PBE0-D3(BJ)/SMD//B3LYP-D4 gives water-induced Ge–Si bond scission in aqueous Ge(SiH$_{3}$)F$_{2}$-SiH$_{3}$ (a molecular model of SiGe) (3 additional explicit water molecules, pure water, associative pathway, not the lowest one found) (remark: this method missed its lab check; ωB97M-V's barriers for Ge and SiGe are far above those from measured etch rates) a Δ‡G at 25 °C (greatest increase from the reactants or any preceding local minimum) of 156.2 kJ mol⁻¹.
ωB97M-V/SMD//B3LYP-D4 predicts that the aqueous-phase reaction of water with SiH(OH)$_{2}$–OSiH$_{3}$ (hydrogen silsesquioxane cluster model) that breaks the Si–O bond (associative mechanism, in pure water, 3 extra water molecules treated explicitly) (remark: this method missed its lab check) has a Δ‡G at 25 °C (greatest increase from the reactants or any preceding local minimum) of 82.9 kJ mol⁻¹ and a lg(k/s⁻¹) per bond from Eyring theory in pure H2O at 25 °C of -1.7.
ωB97M-V/SMD//B3LYP-D4 gives In–P bond cleavage in In(OH)$_{2}$(H$_{2}$O)-PH$_{2}$ (a cluster model of InP) by HF$_{2}$⁻ in aqueous solution (3 added explicit waters, c(etchant) = 1 mol/L, via initial addition of the new group to the metal) (remark: this method missed its lab check; the metal has fewer neighbors than in many solids, so may react far more easily than its film; the metal may hold too few waters; ωB97M-V's barriers on metals are below measured ones) a maximum Gibbs energy rise from the reactants or any on- or off-path minimum to a later transition state at 25 °C of 79.3 kJ mol⁻¹ and a lg(k/s⁻¹) per bond from Eyring theory at 25 °C and c(etchant) = 1 mol/L of -1.1.
LC-ωPBE-D3(BJ)/SMD//B3LYP-D4 predicts that the aqueous cleavage of the Si-N bond of Si(NH2)2-NH in the ring Si(NH2)2NH(SiH2NH)2 (a cluster model of silicon nitride) by HF with H3O⁺ (3 extra explicit H2O, [preassociated etchant] = 1 M, associative mechanism) (remark: this method missed its lab check; probably overstates the barrier, as another protonated group would leave first; another path, with a much lower barrier, may be taken instead; ωB97M-V's Si-N barriers are far below those from measured etch rates) has a Δ‡G at 25 °C (greatest increase from the reactants or any preceding local minimum) of 27.7 kJ mol⁻¹ and a log₁₀(k$_{TST}$/s⁻¹) per bond (25 °C, [preassociated etchant] = 1 M) of 7.9.
PBE0-D3(BJ)/SMD//B3LYP-D4 predicts that the aqueous cleavage of the Si-O bond of Si(OH)2F-OSi(OH)3 (a cluster model of SiO2) by water (helped by acetic acid) (3 further explicit waters, etchant at 1 mol/L, an alternative to the lowest path found, associative path) (remark: this method missed its lab check) has a Δ‡G at 25 °C (greatest increase from the reactants or any preceding local minimum) of 69.8 kJ mol⁻¹.
LC-ωPBE-D3(BJ)/SMD//B3LYP-D4 gives the rupture of the Si–N linkage of Si(NHSiH$_{3}$)$_{2}$(OH)-NHSiH$_{3}$, a molecular model of silicon nitride, by HF together with HCl in aqueous medium (3 extra explicit H2O, [preassociated etchant] = 1 M, associative mechanism) (remark: this method missed its lab check; ωB97M-V's Si-N barriers are far below those from measured etch rates) a Δ‡G at 25 °C (greatest increase from the reactants or any preceding local minimum) of 32.4 kJ mol⁻¹ and a log₁₀(k$_{TST}$/s⁻¹) per bond (25 °C, [preassociated etchant] = 1 M) of 7.1.
ωB97M-V/SMD//B3LYP-D4 predicts that the wet-etch reaction in which liquid water breaks the Si-Si bond of silicon modeled as a Si(OH)$_{3}$-SiH$_{3}$ cluster (no further explicit waters, etchant at 1 mol/L, direct path with no adduct) (remark: this method missed its lab check) has a Δ‡G at 25 °C (greatest increase from the reactants or any preceding local minimum) of 146.6 kJ mol⁻¹ and a lg(k/s⁻¹) per bond from Eyring theory in pure H2O at 25 °C of -12.9.
ωB97M-V/C-PCM//B3LYP-D4 predicts that the aqueous cleavage of the Si-O bond of SiF2-O in the ring SiF2O(SiH2O)4 (a cluster model of SiO2) by HF (plus 3 explicit H2O, etchant conc. 1 M, proceeding associatively) (remark: this method missed its lab check) has a Δ‡G at 25 °C (greatest increase from the reactants or any preceding local minimum) of 47.2 kJ mol⁻¹ and a lg(k/s⁻¹) per bond from Eyring theory at 25 °C and c(etchant) = 1 mol/L of 4.5.
ωB97M-V/C-PCM//B3LYP-D4 gives the aqueous cleavage of the P-O bond of [PH(O)2-OPH(O)2]²⁻ by water (microsolvated by 3 additional waters, in pure water, direct adduct-free channel, not the lowest channel located) (remark: this method missed its lab check; continuum solvation is poor at so high a charge) a Δ‡G at 25 °C (greatest increase from the reactants or any preceding local minimum) of 148.5 kJ mol⁻¹.
LC-ωPBE-D3(BJ)/SMD//B3LYP-D4 gives the aqueous cleavage of the B-O bond of BF2-OSi(OH)3 (a cluster model of borosilicate glass) by HF (3 further explicit waters, etchant at 1 mol/L, associative path) (remark: this method missed its lab check; rough, as its top isn't a saddle) a Δ‡G at 25 °C (greatest increase from the reactants or any preceding local minimum) of 93.1 kJ mol⁻¹ and a lg(k/s⁻¹) per bond from Eyring theory at 25 °C and c(etchant) = 1 mol/L of -3.5.
ωB97M-V/SMD//B3LYP-D4 gives Si nitride Si-N scission by HF (Si(NHSiH$_{3}$)$_{2}$F-NHSiH$_{3}$ cluster, aqueous phase) (plus 3 explicit H2O, etchant conc. 1 M, proceeding associatively) (remark: this method missed its lab check; ωB97M-V's Si-N barriers are far below those from measured etch rates) a Δ‡G at 25 °C (greatest increase from the reactants or any preceding local minimum) of 48.0 kJ mol⁻¹, a lg(k/s⁻¹) per bond from Eyring theory at 25 °C and c(etchant) = 1 mol/L of 4.4 and a decimal logarithm of the second-order Eyring rate coefficient per bond in dm³ mol⁻¹ s⁻¹ at 25 °C and infinite dilution of 4.4.
ωB97M-V/SMD//B3LYP-D4 gives the aqueous cleavage of the Hf-O bond of Hf(OH)3-OZr(OH)3 (a cluster model of doped or mixed HfO2) by H3PO4 (3 additional explicit water molecules, 1 M etchant, alternative to the lowest pathway found, incoming group binds to the metal first) (remark: this method missed its lab check; the metal has fewer neighbors than in many solids, so may react far more easily than its film; the metal may hold too few waters; ωB97M-V's barriers on metals are below measured ones; forms with a further bridge, which can be much lower, were left out) a Δ‡G at 25 °C (greatest increase from the reactants or any preceding local minimum) of 90.7 kJ mol⁻¹.
ωB97M-V/C-PCM//B3LYP-D4 predicts that the oxidation of the Ge–Ge bond in the Ge model cluster Ge(OH)$_{3}$-GeH$_{3}$ by aqueous H$_{2}$O$_{2}$ (+3 explicit H₂O, c(etchant) = 1 mol/L, stepwise oxidation, alternative to the most favorable path found) (remark: this method missed its lab check; probably too high, as this functional overestimates saddles with a long O-O bond; ωB97M-V's barriers for Ge and SiGe are far above those from measured etch rates) has a Δ‡G at 25 °C (greatest increase from the reactants or any preceding local minimum) of 139.4 kJ mol⁻¹.
PBE0-D3(BJ)/SMD//B3LYP-D4 predicts that the H$_{3}$PO$_{4}$-assisted aqueous reaction Si(NHSiH$_{3}$)(OSiH$_{3}$)(OH)-NHSiH$_{3}$ + H2O (Si–N cleavage, Si oxynitride cluster model) (plus 3 explicit H2O, etchant conc. 1 M, proceeding associatively) (remark: this method missed its lab check; ωB97M-V's Si-N barriers are far below those from measured etch rates) has a Δ‡G at 25 °C (greatest increase from the reactants or any preceding local minimum) of 51.5 kJ mol⁻¹ and a lg(k/s⁻¹) per bond from Eyring theory at 25 °C and c(etchant) = 1 mol/L of 3.8.
PBE0-D3(BJ)/SMD//B3LYP-D4 predicts that the aqueous cleavage of the Si-Si bond of SiH2(OH)-SiH2BH3⁻ (a cluster model of boron-doped silicon) by HF (plus 3 explicit H2O, etchant conc. 1 M, proceeding associatively) (remark: this method missed its lab check) has a Δ‡G at 25 °C (greatest increase from the reactants or any preceding local minimum) of 130.5 kJ mol⁻¹ and a lg(k/s⁻¹) per bond from Eyring theory at 25 °C and c(etchant) = 1 mol/L of -10.1.
r2SCAN-D4/SMD//B3LYP-D4 gives Ti–N bond scission in Ti(OH)$_{3}$-NH$_{2}$ (oxidized Ti nitride surface cluster) by aqueous H$_{2}$O$_{2}$ with retention of the O–O bond (3 added explicit waters, c(etchant) = 1 mol/L, via initial addition of the new group to the metal) (remark: this method missed its lab check; the metal has fewer neighbors than in many solids, so may react far more easily than its film; the metal may hold too few waters; ωB97M-V's barriers on metals are below measured ones) a Δ‡G at 25 °C (greatest increase from the reactants or any preceding local minimum) of 50.6 kJ mol⁻¹ and a lg(k/s⁻¹) per bond from Eyring theory at 25 °C and c(etchant) = 1 mol/L of 3.9.